Simulation summary

| formula | space group | method | density ρ [g/cm3] | mean nearest-neighbour (NN) spacing [angstrom] | cell parameter a [angstrom] | unit-cell parameter c [angstrom] | average of the 4 shortest interatomic distances from the O site [angstrom] |
|---|---|---|---|---|---|---|---|
| trigonal ordered Mg₀.₁₂₅Cd₀.₂₅Zn₀.₆₂₅O | P3m1, No. 156 | r2SCAN meta-GGA | 5.698 | 1.986 | 3.302 | 21.72 | 2.031 |